DFT results

Crystal & Space group & Theory & Remark & Formation energy [eV per atom] \\
\hline
Cu$_3$AgRh$_2$ & No. 123 & PBEsol & - & 0.1 \\
InBiSe$_3$ & No. 160 & RPA@r²SCAN & - & -0.5 \\
Ga$_3$AlC$_2$O$_2$ & No. 42 & PBEsol & - & -0.8 \\
YNa$_2$AsO$_4$ & No. 10 & r²SCAN+D3(BJ) & - & -2.1 \\
ZnHg$_2$MgSe$_4$ & No. 111 & r2SCAN & - & -0.7 \\
ZnTiSi & No. 63 & PBEsol & - & -0.4 \\
Al$_3$InN$_3$Sb & No. 6 & r²SCAN+SOC & - & -0.6 \\
ZnHg$_2$CdTe$_4$ & No. 160 & PBEsol & - & -0.3 \\
Fe6InPb5 & Imm2 & SOGGA11 & - & 0.1 \\
CaCdCu4O6 & Pmm2 & MACE-MPA-0 (machine-learned potential) & - & -1.2 \\
Hg$_2$CdMg$_3$Se$_6$ & No. 12 & PBEsol & - & -0.6 \\
TaHf$_2$Se$_3$Te$_3$ & No. 156 & LDA & doubtful: it includes the strain energy of another functional's geometry & -0.9 \\
CrHf$_5$ & No. 123 & OFR2 & doubtful: it includes the strain energy of another functional's geometry & 0.1 \\
TaSi$_5$Mo$_2$Ru$_4$ & No. 139 & HSE06 & - & -0.5 \\
W$_3$Ge$_4$ & No. 139 & HSE06 & - & 0.1 \\
CdZn$_2$Mn$_6$V$_3$ & No. 65 & AM05 & doubtful: it includes the strain energy of another functional's geometry & 0.1 \\
CuPdW & No. 63 & r2SCAN & - & 0.2 \\
RhLaSi$_3$ & No. 107 & PBEsol & - & -0.9 \\
CdZnZrY & No. 139 & PBEsol & - & -0.2 \\
Sn$_3$Cu$_2$La & No. 191 & LDA & - & -0.2 \\
AuAgSrGe$_2$ & No. 119 & PET-OMat-S (machine-learned potential) & - & -0.4 \\
ZnMgPb$_3$Te$_5$ & No. 160 & rev-vdW-DF2 & - & -0.5 \\
TaV3Pd4 & I4mm & RPA@r²SCAN & - & -0.3 \\
TaNbAsBi & No. 25 & PBEsol & - & -0.1 \\
Ni4SeO3 & I-42m & r²SCAN+rVV10 & - & -0.7 \\
AuIrTe2 & R-3m & vdW-DF3-opt1 & doubtful: it includes the strain energy of another functional's geometry & 0.0 \\
IrCdAgH$_6$ & No. 216 & N12 & - & 0.1 \\
GaTl$_2$NaF$_6$ & No. 164 & MS2 & doubtful: it includes the strain energy of another functional's geometry & -2.2 \\
Zn$_2$Pb$_3$S$_3$Te$_2$ & No. 160 & MACE-MPA-0 (machine-learned potential) & - & -0.4 \\
PdIrGeSi & P4mm & LDA & - & -0.3 \\
AuGaSe2 & P1 & rev-vdW-DF2 & - & -0.2 \\
CdSrRb$_2$Cl$_6$ & No. 225 & optB88-vdW & - & -2.1 \\